Task: estimate the PBE+D3(BJ) result for Al6As2PSb3 (P31m).
Answer: hole effective mass m_h* harmonically averaged over directions 0.249 m0 and ΔE_mix vs. P3m1 Al2AsSb and P3m1 Al2PSb -1.433 meV/atom

Task: estimate the PBE+D3(BJ) result for Br5Cl3TaY (P1) (remark: doubtful).
Answer: hole effective mass m_h* harmonically averaged over directions 1.732 m0

Task: estimate the r²SCAN+D4 result for BiSbTe3 (P2/m).
Answer: hole effective mass m_h* harmonically averaged over directions 0.053 m0
Measurements on BiSbTe3 (R-3m) find a hole mass of 0.14 m_e (single crystal, cyclotron mass, field normal to sample surface, p-type metallic sample, Shubnikov-de Haas oscillations).

Task: estimate the PBEsol result for Cd3SeTe3Zn (R3m).
Answer: hole effective mass m_h* harmonically averaged over directions 0.171 m0, G_VRH 14.73 GPa, VRH Young's modulus 40.03 GPa, max. Γ phonon freq. (computed cell) 198.4 cm-1, ΔE_mix vs. P-43m Cd3ZnSe4 and P-43m Cd3ZnTe4 10.75 meV/atom and VRH Poisson's ratio 0.358

Task: estimate the LDA result for AlScSe3 (P3m1).
Answer: hole effective mass m_h* harmonically averaged over directions 0.411 m0, G_VRH 20.62 GPa, VRH Young's modulus 52.94 GPa, elastic tensor component C11 99.05 GPa and elastic tensor component C12 32.31 GPa

Q: What does vdW-DF2 give for MoO3-II (remark: doubtful)?
A: The hole effective mass m_h* harmonically averaged over directions is 1.865 m0.

Q: What does PBE+D3(BJ) give for Bi6SSb2SeTe10 (P1) (remark: doubtful: the gap is so narrow that the bands may be inverted)?
A: The hole effective mass m_h* harmonically averaged over directions is 0.104 m0.

Task: estimate the PBEsol result for Ba2HfO9SrTi2 (Cmmm) (remark: doubtful).
Answer: hole effective mass m_h* harmonically averaged over directions 1.196 m0

Task: estimate the PBE+SOC result for InGa5P3Sb2As (Pm).
Answer: hole effective mass m_h* harmonically averaged over directions 0.084 m0

Q: What does PBEsol give for C3GeSiSn (Cm)?
A: The hole effective mass m_h* harmonically averaged over directions is 0.427 m0, the G_VRH is 126.2 GPa, the VRH Young's modulus is 305.2 GPa and the ΔE_mix vs. P3m1 SnSi2C3 and P3m1 SnGe2C3 is -1.806 meV/atom.

Task: estimate the vdW-DF-cx result for AlBr4Tl (C2/m) (remark: doubtful).
Answer: hole effective mass m_h* harmonically averaged over directions 1.216 m0

Task: estimate the PBE result for Al3As2O12P (C2) (remark: doubtful).
Answer: hole effective mass m_h* harmonically averaged over directions 8.371 m0